## monoclinic ordered K1.5Rb0.5PdO2 (space group Cm)
r2SCAN results
average distance from Rb to its 17 nearest neighbors: 3.214 Å
average distance from K to its 17 nearest neighbors: 3.207 Å